Computed values

formula  symmetry  case  method  remark  result
aluminium nitride  -  Al-on-N antisite defect (Al_{N}), energetically preferred configuration in each charge state  HSE06 hybrid DFT  not checked against measurements  lowest eigenvalue of the elastic dipole tensor in charge state -1, with the Fermi level at the VBM (positive for lattice expansion) 24.8 eV; intermediate principal double-force moment of the defect (elastic dipole, positive = expansive), charge -1, Fermi level at the top of the valence band 27.9 eV; P_max(q = -1, E_F = E_VBM), largest eigenvalue of the elastic dipole tensor (positive = expansion) 35.7 eV
pristine W(110)  -  reaction Si2Cl6 → Si2Cl5* + Cl* at a full inhibitor layer of butanethiol (bound by BuSH → C4H9* + S* + ½ H2; 2.7 per nm²), 1.48 nm² periodic slab model  r²SCAN+rVV10  an unconfirmed saddle  Bader charge of the reacting W atom at the transition state 0.32 e; Bader charge of the reacting Cl atom at the transition state -0.74 e; Bader charge of the reacting Si atom at the transition state 2.04 e
alpha-quartz silicon(IV) oxide  -  Nb atom occupying a Si lattice site (Nb_{Si}), charge state +1  r2SCAN meta-GGA  -  avg. Bader charge (4 O sites, 1.8 Å from defect center) -1.31 e; avg. Bader charge (4 Si sites, 3.3 Å from defect center) 3.23 e; avg. Bader charge (2 O sites, 3.5 Å from defect center) -1.62 e; avg. Bader charge (4 O sites, 3.6 Å from defect center) -1.61 e; O Bader charge (one atom, 4.0 Å from the defect center) -1.62 e
MeOH adsorbed on hydroxylated α-Al2O3(0001), with 15.3 bridging OH per nm²  -  coverage 0.73 per nm², intact  HSE06-D3//r²SCAN+rVV10  not checked against measurements  binding energy to the surface (negative if bound) -0.71 eV
amorphous In-Ga-Zn oxide (In:Ga:Zn = 1:3:6)  -  Ga atom (bonded to 4 O; 2.40 Å from the defect) at interstitial H (charge -1; as H on metal; nearest metals Zn at 1.6 Å, Ga at 2.4 Å, Zn at 2.8 Å, Zn at 2.9 Å and Zn at 3.0 Å)  LAK on r²SCAN geometries  such values missed their lab check; a learned potential made the glass; usually not the lowest form at this charge; the sign means little, as η is near 1  ⁷¹Ga C_Q -17.9 MHz
diamond cubic Si  Fd-3m  Ta on Si's site, charge 0, spin 1/2, about D2d symmetry, nucleus: Si with 4 Si at 2.35 to 2.36 Å, 3.88 Å from the atom with the most spin, mean of 4 alike  DD-PBE0 on HSE06 geometries  -  Voronoi atomic spin population ρ 0.001 electrons
the aqueous cleavage of the Si-N bond of Si(NH2)2F-NHSiH3 (a cluster model of silicon nitride) by H3PO4  -  3 further explicit waters, etchant at 1 mol/L, associative path  r²SCAN-D4/SMD//B3LYP-D4  this method missed its lab check; the change with temperature is unreliable; probably overstates the barrier, as another protonated group would leave first; ωB97M-V's Si-N barriers are far below those from measured etch rates  log10 of the reaction rate per bond in 1/s from the Eyring equation at 80 °C with 1 M etchant 8.9; log10 of the reaction rate per bond in 1/s from the Eyring equation at 160 °C with 1 M etchant 9.3
the reactant complex of the gas-phase reaction HfCpCl3 + Si(O)(OSiH3)2 → Hf(OSiCl(OSiH3)2)CpCl2  -  singlet; second reactant: a molecular model of a silanone, which is an Si=O; surface modeled: silica  PBE0-D3(BJ)//ωB97X-D3(BJ)  not checked against measurements  enthalpy minus the summed enthalpies of the isolated reactants, all at 298 K -97.0 kJ/mol
wet-etch step in which aqueous H3PO4 breaks the Si-O bond of the arsenic-doped oxide model SiF3-OAs(OH)2  -  associative pathway, 3 additional explicit waters, etchant concentration 1 mol/L  ωB97M-V/SMD//B3LYP-D4  this method missed its lab check  gas-phase electronic contribution to ΔG‡ at 25 °C -2.4 kJ/mol; ΔΔG‡_solv (continuum model, 25 °C) -30.1 kJ/mol; zero-point component ΔE_ZPE of the Gibbs activation energy at 25 °C 12.5 kJ/mol; ΔH_therm contribution to ΔG‡(25 °C) -6.6 kJ/mol; entropic contribution (−TΔS‡) to the Gibbs free energy of activation at 25 °C 71.8 kJ/mol
the reaction SiI2* → SiI* + I* on Mo(111)  -  -  harmonic transition-state theory on rev-vdW-DF2  this method missed its lab check on barriers; the path may rise further; only an estimate, as no saddle converged; a reactant or product has no intact minimum; further bonds break past the saddle  log10 of the rate constant of the forward reaction in s⁻¹ at 200 °C 12.2; log10 of the rate constant of the forward reaction in s⁻¹ at 300 °C 12.2; log10 of the rate constant of the forward reaction in s⁻¹ at 400 °C 12.2; log10 of the reactive sticking probability at 300 °C 0.0
first intermediate in the aqueous cleavage of the Si-N bond of Si(NH2)2(OH)-NHSiH3 (a cluster model of silicon nitride) by OH⁻ with N(CH3)4⁺  -  3 further explicit waters, etchant at 1 mol/L, its parts already together, associative path; at this point: adduct  ωB97M-V/SMD//B3LYP-D4  -  bond order (Wiberg) of the Si–N linkage to the departing fragment 0.71; IAO-derived charge of the silicon center 1.74 e; intrinsic atomic orbital (IAO) charge of the departing nitrogen -1.17 e
etch reaction in which HF in water breaks the Zn-O bond of Zn(OH)(H2O)2-OGa(OH)2(H2O) (a cluster mimicking IGZO, ITO or another oxide of In, Ga, Zn or Sn)  -  pathway with the entering group first bound to the metal, at 1 M etchant with 3 more explicit waters  ωB97M-V/SMD//B3LYP-D4  this method missed its lab check; the change with temperature is unreliable; the metal has fewer neighbors than in many solids, so may react far more easily than its film; the metal may hold too few waters; ωB97M-V's barriers on metals are below measured ones; forms with a further bridge, which can be much lower, were left out  activation free energy at 80 °C (largest rise from the reactants or any earlier minimum) 24.1 kJ/mol; log10 of the reaction rate per bond in 1/s from the Eyring equation at 80 °C with 1 M etchant 9.3